Simulation summary

NaAlS2 (C2/c) by HSE06 hybrid DFT (remark: without LO-TO splitting) => highest zone-center phonon 517 cm-1
SnZr2S3Se3 (P3m1) by MACE-MPA-0+D3(BJ) (machine-learned potential) (remark: without LO-TO splitting) => highest zone-center phonon 317 cm-1
SrGaPO (P3m1) by r2SCAN meta-GGA (remark: without LO-TO splitting) => highest zone-center phonon 572 cm-1
In3AlPAs3 (R3m), uniaxially strained by -1.5% along [1-100] by HSE06 hybrid DFT (remark: without LO-TO splitting) => highest zone-center phonon 368 cm-1